Calculated properties

The (1 0 0) surface of KCdAs (potassium cadmium arsenide) (P4/nmm, No. 129) (4.5 Å thick film) was studied in HSE, where its ionization potential equals 2.59 eV.